{"compound": "C₂BiO₃", "space_group": "C2/m", "system": "(100) in-plane biaxial strain of -0.8%", "method": "HSE06+D3", "calculated band-gap energy [eV]": 3.54}
{"compound": "VCrNi₈", "space_group": "P4/m", "method": "HSE06", "calculated band-gap energy [eV]": 0.00}